compound & system & theory & remark & result \\
\hline
gaseous CF3CH2 & name: 2,2,2-trifluoroethyl radical & CCSD(T)//ωB97X-D3(BJ) & - & adiabatic electron affinity EA_ad 1.42 eV \\
gaseous Zr(allyl)Cl2 & name: (allyl)dichlorozirconium & ωB97M-V//ωB97X-D3(BJ) & not checked against measurements & adiabatic electron affinity EA_ad 1.39 eV \\
gaseous Ru(OH)3 & name: trihydroxoruthenium & PBE0-D3(BJ)//ωB97X-D3(BJ) & not checked against measurements; a ground state's spin is unsure & adiabatic electron affinity EA_ad 1.25 eV; vertical photodetachment energy of the anion 1.34 eV \\
gaseous Al(OMe)3 & name: trimethoxoaluminium & B2GP-PLYP-D3(BJ)//ωB97X-D3(BJ) & not checked against measurements; the ion is at best metastable & adiabatic electron affinity EA_ad 0.02 eV; vertical photodetachment energy of the anion 1.15 eV \\
gaseous TiF3 & name: titanium trifluoride & CCSD(T)//ωB97X-D3(BJ) & not checked against measurements; spin-contaminated & adiabatic electron affinity EA_ad 0.98 eV; vertical photodetachment energy of the anion 1.20 eV \\
gaseous ZnEt(vinyl) & name: ethyl(vinyl)zinc & ωB97M-V//ωB97X-D3(BJ) & not checked against measurements; the ion is at best metastable & adiabatic electron affinity EA_ad -0.42 eV; vertical photodetachment energy of the anion 0.21 eV \\
gaseous CH2Cl & name: chloromethyl radical & r²SCAN-D4//ωB97X-D3(BJ) & this method's mean absolute error is over its lab check's limit & adiabatic electron affinity EA_ad 0.45 eV \\
gaseous SiH2F & name: fluorosilyl radical & r²SCAN-D4//ωB97X-D3(BJ) & this method's mean absolute error is over its lab check's limit & adiabatic electron affinity EA_ad 1.31 eV \\